Calculated properties

* BaCaHf2O6 (space group Fm-3m): DD-PBE0 calculated smallest direct gap 5.808 eV